According to r2SCAN, the (11-20) surface of gallium aluminum antimonide GaAl$_{2}$Sb$_{3}$ (P3m1) (thickness t = 8.7 Å) has an electron affinity of 4.0 eV. According to PBE+D4, a sheet of delta-GaSe (P63mc) (1 layer) has an electron affinity of 3.7 eV. Measurements on GaSe (phase not stated) find an electron affinity of 3.35 eV. According to r²SCAN+D3(BJ)-ATM, a (010) film of ordered Sn$_{0.5}$Si$_{0.5}$O$_{2}$ (t$_{film}$ ≈ 10 Å, surface ∥ parent {110}_tet) has an electron affinity of 5.6 eV. According to PBE, the (11-20) surface of Hg$_{2}$ZnS$_{2}$Se (P3m1) (thickness t = 4.2 Å) has an electron affinity of 4.2 eV. According to HSE06@PBE, the (110) surface of ordered Mg$_{0.5}$Cd$_{0.5}$Te (I-42d) (thickness t = 4.6 Å) has an electron affinity of 3.0 eV. At the HSE06@PBE level, a sheet of WSSe (R3m) (2L) (remark: doubtful) shows an electron affinity of 3.0 eV. At the PBE0@PBE level, the (10-11) surface of lithium hafnium nitride Li$_{2}$HfN$_{2}$ (P-3m1) (thickness t = 7.5 Å) shows an electron affinity of 1.7 eV. At the PBE+D3(BJ) level, a sheet of In4TeSeS2 (Cm) (1 layer) (remark: doubtful) shows an electron affinity of 4.2 eV. At the PBE level, the (100) surface of germanium(II) telluride (GeTe) (Pnma) (thickness t = 6.0 Å) shows an electron affinity of 3.4 eV. When GeTe (R3m) is measured, the electron affinity is 4.2 eV (2e+20 carriers per cm³, from Al-Al2O3-GeTe junction, tunnelling). At the PBEsol level, an AsBrCd2(11-20) slab (P3m1, trigonal) (film thickness 4.5 Å) shows an electron affinity of 3.6 eV. At the LDA level, a sheet of SiSSe (remark: doubtful) shows an electron affinity of 5.5 eV. According to PBEsol, the (010) surface of sodium bismuth disulfide (NaBiS$_{2}$) (Fdd2) (thickness t = 8.7 Å) has an electron affinity of 3.9 eV. According to HSE06, the (10-10) surface of w-indium mononitride (thickness t = 12.4 Å) has an electron affinity of 4.8 eV. As measured, InN (P63mc) has an electron affinity of 5.8 eV (approximate value). At the PBE level, the (110) surface of Ba2ZnMoO6 (Fm-3m) (5.8 Å film) shows an electron affinity of 3.2 eV. At the PBEsol level, $\mathrm{Te_{Se}}^{0}$ (6-fold site) in a sheet of ordered Sb$_{2}$S$_{0.5}$SeTe$_{1.5}$ (20-site supercell) (remark: doubtful) shows an electron affinity of 4.1 eV. At the LDA level, the (100) surface of In2GaAs3 (I-4m2) (4.2 Å film) shows an electron affinity of 4.1 eV.